Calculations on a C substitutional on Ge (C_Ge) in ordered GeSe0.25S0.75 (P-1) (ordered alloy, host site 2i (neighbors: 2 × S, 1 × Se, ⟨d⟩ = 2.47 Å)) with r2SCAN+rVV10 yield a distance from the C atom to its nearest neighbour, S (charge -1) of 1.71 Å, a displacement of the C atom from the lattice site (charge -1) of 1.49 Å, a distance from the C atom to its nearest neighbour, S (charge -2) of 1.72 Å and a displacement of the C atom from the lattice site (charge -2) of 1.37 Å.